| crystal | symmetry | system | method | density of states within about 0.4 eV of the Fermi energy [states/eV per atom] |
|---|---|---|---|---|
| ordered W0.5Mo0.5Al5 | P312 | Sn substituting for Al (Sn(Al)) (site 1 of 5), 1 out of 30 | optB88-vdW | 0.208 |